With r2SCAN+rVV10, we obtain for the etch step *RuF4 + *F → RuF5(g) (the Ru is an adatom, and takes F from the terrace) on Ru(0001) whose terrace holds 4.0 F atoms per nm² (surface unit cell of 1.01 nm²) (remark: its electronic state is in doubt) a Ru-F distance at the transition state (a bond that the reaction forms) of 2.59 Å, a Ru-F distance at the transition state (a bond that the reaction breaks, shortest of 3) of 2.14 Å, a Ru-F distance at the transition state (a bond that the reaction breaks, longest of 3) of 3.34 Å and a lower bound on the transition state's imaginary frequency of 133 cm-1.